Simulation summary

compound, space group, system, theory, remark, result
gas-phase oxidative addition Ru(Me-amd)2(CO) + HCl → RuH(Me-amd)2Cl(CO), -, "Me-amd: N,N'-dimethylacetamidinate", ωB97X-D3(BJ), "a species has a lower, rearranged form", d(Cl–H) of the broken bond in the product 3.57 Å; Mayer bond order of the broken Cl-H bond in the product 0.00; newly formed Ru–Cl bond distance in the product 2.42 Å; BO_Mayer(Ru–Cl) of the new bond in the product 0.79; newly formed Ru–H bond distance in the product 1.54 Å; BO_Mayer(Ru–H) of the new bond in the product 0.80
an O vacancy near the interface of SiO2 on Si(110), -, "0.9 Å into the amorphous SiO2 from interface 2, at a site bonded to 2 Si, Fermi level at the VBM of Si, against O2 molecules", hybrid DFT (HSE06), one site in one model; not checked against measurements, ΔHf (q = 0) 5.10 eV
"hydroxylated α-cristobalite SiO2(101) (single silanols, 4.9 OH/nm²)", -, "Si atom (in C2H7O2Si; bonded to O and 2 C, and to O of the surface) of the adsorbed product of the step O-SiMe2(NMe2)* + H2O2 → O-SiMe2(OOH)* + HNMe2 (earlier: SiMe2(NMe2)2 binds at O-H and loses NMe2 as HNMe2), coverage 0.61 per nm²", PBEsol ΔSCF on r2SCAN+rVV10 geometries, "its lab check passed, but had no case like this; the product may have lower forms", "Si 2p3/2 binding energy (referenced to the vacuum level of the adsorbate-free surface, calibrated to one measured line) 107.16 eV; Si 2p3/2 BE shift from the substrate signal -1.24 eV"
TiAl3, I4/mmm, Mn on Ti's site, optB86b-vdW on r2SCAN geometries, -, local magnetic moment on Mn 2.12 μB
Ru(0001) surface with a monolayer of hydrogen adsorbed at fcc hollow sites, -, "N atom (in C6H18N3Sn; bonded to 2 C and Sn; one of 2 alike) of reacted Sn(NMe2)4 (split into C6H18N3Sn (on Ru) and C2H7N (with H from the slab, with no bond to the surface)), coverage 0.99 per nm²", PBEsol ΔSCF on r2SCAN+rVV10 geometries, "its lab check passed, but had no case like this; other products may be lower; a charge-transfer final state, so the main line may lie higher", "EB(N 1s) (EF = 0, calibrated to one experimental line) 397.57 eV"
α-AlF3(01-12) with one added AlF3 unit, -, "ligand transfer F* + HBr → Br* + HF, which hands Br to the added Al atom (originally bonded to 5 F), 1.92 nm² cell", transition-state theory on r2SCAN+rVV10, this method missed its lab check on barriers; the barrier may be largely the molecule's release from another site, "log10 of the rate in s⁻¹ at which a free site reacts over the barrier with the gas at 1 Torr, 250 °C -3.2; log10 of the rate in s⁻¹ at which a free site reacts over the barrier with the gas at 1 Torr, 350 °C -2.2; common logarithm of the elementary-step rate constant in s⁻¹ at 150 °C, referenced to the adsorbed state -5.2; common logarithm of the elementary-step rate constant in s⁻¹ at 250 °C, referenced to the adsorbed state -1.7; common logarithm of the elementary-step rate constant in s⁻¹ at 350 °C, referenced to the adsorbed state 0.8"
amorphous InGaZnO4 with a low mass density of 5.24 g cm⁻³, -, "O atom (bonded to 3 In; 1.59 Å from the defect) at interstitial H (charge -1; as a hydroxyl; nearest metals Ga at 2.5 Å, In at 2.6 Å, In at 2.8 Å, In at 2.8 Å and In at 3.1 Å)", DFT (r2SCAN), "not checked against measurements; a learned potential made the glass; metals trap two of the electrons, and in HSE06 such forms are almost never as stable as charge +1; without the cell's charged background, about 0.2 eV higher per unit of positive charge; with the core hole its sign may differ", "initial-state O 1s core-level shift (CLS) from the mean O binding energy in the defect-free film -0.19 eV; O 1s binding energy shift in the initial-state approximation, relative to the same atom without the defect 0.27 eV"
SiH4(ads) on bare β-phase Si3N4(10-10), -, "coverage 0.76 per nm², intact", RPA@PBEsol//r2SCAN+rVV10, "not checked against measurements; at best metastable, as a reacted form is lower in r2SCAN+rVV10", binding energy to the surface (negative if bound) -0.47 eV
"BuPO3H2 adsorbed on Si(100)-(2×1), with one H on each dimer atom", -, "coverage 0.42 per nm², intact", rev-vdW-DF2//r2SCAN+rVV10, not checked against measurements, binding energy to the surface (negative if bound) -0.65 eV
gas-phase dissociative ionization e⁻ + TaCl4(OPh) → TaCl3(OPh)⁺ + Cl + 2 e⁻, -, -, ωB97M-V//ωB97X-D3(BJ), not checked against measurements, thermochemical threshold at 0 K 10.31 eV
TiSi, "Pnma, no. 62", "freestanding 0.54-nm-thick (010)-oriented thin film, 3 atomic layers", DFT (r2SCAN), this method missed its lab check on elements' work functions, WF 4.11 eV
F interstitial in amorphous Ga-Zn-O (Ga:Zn = 2:1), -, "at a site where it rests at charge -1 as a fluoride ion, with F bonded to Ga at 1.98 Å, Ga at 2.04 Å, Fermi level at the conduction band minimum, against ½F2", HISS, a learned potential made the glass; not checked against measurements; one site in one model, charged-state formation energy (q = -1) -3.86 eV